## zinc carbodiimide (ZnCN2) [I-42d, #122], -1.5% uniaxial strain along [110]
vdW-DF2 results
energy relative to the unstrained cell: 0.619 meV/atom
uniaxial stress, positive in tension: -0.828 GPa

## Mg2Hg2ZnS5 [R3m, #160], -2.25% biaxial strain in the (11-20) plane
r²SCAN results
energy relative to the unstrained cell: 6.861 meV/atom
mean in-plane stress, positive in tension: -2.059 GPa

## InGeGaTe3 [I4mm, #107], -1% biaxial strain in the (100) plane
r2SCAN+SOC results
energy relative to the unstrained cell: 1.027 meV/atom
mean in-plane stress, positive in tension: -0.640 GPa

## CdI2-type nickel(IV) oxide, -0.75% uniaxial strain along [1-100]
LDA results
energy relative to the unstrained cell: 0.525 meV/atom
uniaxial stress, positive in tension: -2.467 GPa

## Cu4SnGeS6 [Cm, #8], +3% biaxial strain in the (100) plane
r²SCAN results
energy relative to the unstrained cell: 15.69 meV/atom
mean in-plane stress, positive in tension: 4.198 GPa

## In2Al5As4P3 [R3m, #160], +1% biaxial strain in the (0001) plane
GFN1-xTB (tight binding) results
energy relative to the unstrained cell: 1.705 meV/atom
mean in-plane stress, positive in tension: 1.173 GPa

## lead monotelluride (PbTe) [P63/mmc, #194], +0.8% uniaxial strain along [11-20]
LDA results
energy relative to the unstrained cell: 0.103 meV/atom
uniaxial stress, positive in tension: 0.173 GPa

## B20 nickel monosilicide, +1.2% uniaxial strain along [111]
PET-OMat-S (machine-learned potential) results
energy relative to the unstrained cell: 0.669 meV/atom
uniaxial stress, positive in tension: 1.591 GPa